We ran optB88-vdW//rev-vdW-DF2 on cubic nickel disilicide (210) (space group #225) (outer planes as cut: Ni/Si2/Ni/Si2 at depths of 0.0/0.6/1.2/1.8 Å) (remark: not checked against measurements; in this method the crystal is unstable against its neighbouring phases) and found that its E_surf (at mid-range chemical potentials) is 1.41 J/m².
When the gas-phase reaction GaMe2(NH2) → GaMe2 + NH2 is calculated with PBE0-D3(BJ) (remark: not checked against measurements), the bond dissociation enthalpy (BDE) at 298 K is 378.4 kJ mol⁻¹ and the reaction entropy at 298 K and 1 bar is 157 J/(mol K).
When monoclinic (P21/c) Hf0.5Zr0.5O2 with Al on 18.8% of the cation sites and compensating vacancies on 4.69% of the O sites (stress-free, one quasi-random Hf13Zr13Al6O61 cell) is calculated with r²SCAN+rVV10, the ECN of Al is 4.7, the mean bond distance of Al to its bonded neighbours is 1.855 Å, the ECN of Hf is 6.5, the mean bond distance of Hf to its bonded neighbours is 2.114 Å, the ECN of Zr is 6.6 and the mean bond distance of Zr to its bonded neighbours is 2.137 Å.
We ran optB88-vdW//rev-vdW-DF2 on COH adsorbed on the Si-terminated (112) surface of tetragonal WSi2 (remark: the same calculation in rev-vdW-DF2 missed its lab check) and found that its formation energy referenced to gas-phase CH4, H2O and H2 is 1.84 eV.
We ran DD-r²SCAN on an O(i)-P(Si) pair in alpha-quartz silica (lowest-energy configuration for each charge state) (remark: not checked against measurements) and found that its relaxation volume in charge state +1 with the Fermi level at the valence band maximum is 5.3 Å³, its relaxation volume for q = +1, E_F at the CBM is 25.9 Å³, its dE_f/dε_∥ ((001) biaxial strain, tension positive, charge state +1, E_F = E_VBM) is 15 meV/%, its dE_f/dε for uniaxial stress ∥ [100] (ε > 0 in tension, q = +1, E_F = E_VBM, min. over orientations) is 0 meV/% and its maximum strain derivative of the defect formation energy over orientations, uniaxial tension along [100], charge state +1, Fermi level at the VBM is 12 meV/%.
We ran optB88-vdW//rev-vdW-DF2 on the dissociation of adsorbed CFO into adsorbed CO and F on W(110) (remark: not checked against measurements) and found that its ΔE_rxn (species adsorbed separately) is -1.26 eV.
We ran ωB97M-V/C-PCM//B3LYP-D4 on the aqueous cleavage of the B-O bond of BF2-OSi(OH)3 (a cluster model of borosilicate glass) by F⁻ (3 further explicit waters, etchant at 1 mol/L, associative path) (remark: this method missed its lab check) and found that its free energy of the pre-reaction complex with respect to the isolated reactants at 25 °C is 7.6 kJ mol⁻¹, its G(first intermediate, adduct) − G(separated reactants) at 25 °C is -54.8 kJ mol⁻¹, its Gibbs energy ΔG of transition state 2 (transfer of hydrogen) relative to the infinitely separated reactants at 25 °C is 41.3 kJ mol⁻¹, its Gibbs energy ΔG of the 2nd intermediate (addition complex) relative to the infinitely separated reactants at 25 °C is -1.8 kJ mol⁻¹, its Gibbs energy of the third transition state relative to the separated reactants (B-F forms and B-O breaks, 25 °C) is 51.3 kJ/mol and its product-complex free energy at 25 °C, referenced to the free reactants is -75.2 kJ mol⁻¹.
When gaseous SiH3SiH (name: silylsilylene) is calculated with binary-encounter-Bethe (BEB) theory on Hartree-Fock orbitals with an ωB97M-V threshold (remark: not checked against measurements), the total electron-impact ionization cross section at 10 eV is 0.366 Å², the total electron-impact ionization cross section at 12 eV is 1.06 Å², the total electron-impact ionization cross section at 15 eV is 2.54 Å², the total electron-impact ionization cross section at 20 eV is 4.83 Å², the total electron-impact ionization cross section at 30 eV is 7.63 Å² and the total electron-impact ionization cross section at 50 eV is 9.03 Å².
When the reaction AsCl3(g) → AsCl2* + Cl* (dissociative adsorption) at two bonded surface atoms (bare Ge and bare Ge) on H-terminated Ge(110) except at the reaction site (1.36 nm² surface cell) is calculated with HSE06-D3(BJ)//r²SCAN+rVV10 (remark: not checked against measurements), the adsorption energy prior to reaction, negative for binding is -0.70 eV and the energy of the product relative to the separated reactants is -2.37 eV.
When one Co atom on free-standing pristine monolayer 1H-WSe2, at 2% biaxial tension (where it lands) is calculated with r²SCAN+rVV10 (remark: this method missed its lab check), the normal distance to the central plane of the 2D layer is 2.53 Å.
We ran r²SCAN+rVV10 on antipolar orthorhombic (Pbca) HfO2 with Al on 12.5% of the cation sites and compensating vacancies on 3.12% of the O sites, with the dopants filling adjacent cation planes in turn, normal to the polar phase's b axis (Hf28Al4O62 supercell, zero stress) and found that its ECN of Al is 5.1, its mean bond distance of Al to its bonded neighbours is 1.900 Å, its ECN of Hf is 6.6, its mean bond distance of Hf to its bonded neighbours is 2.123 Å, its ECN of O is 3.3 and its mean bond distance of O to its bonded neighbours is 2.088 Å.
When an O atom (bonded to 2 Ga and 1 Zn; 3.69 Å from the defect) at interstitial H (charge +1; as a hydroxyl; nearest metals Ga at 2.5 Å, In at 2.7 Å, Zn at 3.0 Å, In at 3.2 Å and Ga at 3.6 Å) in amorphous InGaZnO4 cooled from the melt at 270 K/ps is calculated with r2SCAN (remark: not checked against measurements; a learned potential made the glass; without the cell's charged background, about 0.2 eV higher per unit of positive charge; with the core hole its sign may differ), the initial-state contribution to the O 1s binding energy shift from the average over O atoms in the defect-free film is 0.28 eV and the initial-state O 1s core-level shift (CLS) from the same atom's binding energy in the pristine structure is 0.28 eV.